Computed values

compound	space group	method	ΔE_mix vs. Im-3m W and Im-3m Ta [meV per atom]
cubic Ta-W compound TaW	Pm-3m	PET-OMat-S (machine-learned potential)	-90.03